First-principles data

According to r2SCAN+rVV10, ordered Sn0.5Si0.5 (C2/c) (no spin) has an energy of formation of 0.04 eV per atom.
At the DFT (r2SCAN) level, NbMoSn2 (R-3m) shows a density of 8.96 g/cm³, an energy above competing phases of 81 meV/atom, a cohesive energy of 4.66 eV/atom and a states at Fermi level of 0.63 per eV per atom.